{"formula": "TiPt2Al", "case": "film with its surfaces parallel to the (110) planes, thickness ≈ 8 Å, In substituted for the outermost Al", "xc": "HSE12s", "net spin moment [μ_B/atom]": 0.25}
{"formula": "SrRuPb2O6", "sg": "P2_1/c, no. 14", "case": "(001) surface, 16.6 Å thick film", "xc": "vdW-DF-cx", "net spin moment [μ_B/atom]": 0.12}